Simulation summary

At the rMGGAC level, Co2Al2Ga (P-3m1) shows a density of states N(E) averaged over approximately EF ± 0.4 eV of 0.742 states/eV per atom.
At the PET-OMat-S (machine-learned potential) level, CoFe3Pt2 (P2/m, monoclinic) shows a mean atomic volume of 13.2 Å³ per atom.
At the HSE level, AlBa2GaH2Sn2 (P3m1, trigonal) (m/n superlattice, m = 1, n = 1) (remark: doubtful) shows a CBM effective mass of 0.30 mₑ.
At the HSE level, GeO4Si (P2221, orthorhombic) (m/n superlattice, m = 2, n = 2) shows an average distance between Ge and its 4 nearest neighbours of 1.728 Å.